DFT results

A substitutional Be impurity at the Pd site in CsCl-type InPd (1/16 substitution) was studied in TM, where its density of states within about 0.4 eV of the Fermi energy equals 0.332 states/eV per atom.
Within HSE, a substitutional Ca impurity at the La site in AlLa₃S₇Zn [No. 173] (1/12 substitution) is found to have a substitution energy of 3.29 eV.
Within RS-DDH, a substitutional Mo impurity at the Al site in zinc-blende AlP [No. 216] (1/27 substitution) is found to have a max. atomic spin moment m_s of 0.802 μ_B.
The (100) surface plane of Pt₅Sc₂Zn [No. 55] (slab thickness = 5.6 Å) was studied in WC, where its density of states within about 0.2 eV of the Fermi energy equals 0.402 states/eV per atom.